When CdI2-type CoBr2 is calculated with revPBE+D3 (remark: D3 may have made this false), the unit-cell parameter a is 3.690 Å and the c-axis lattice parameter is 5.925 Å. Experiment gives CoBr2 (P-3m1) a = 3.728 Å (CdI2 type).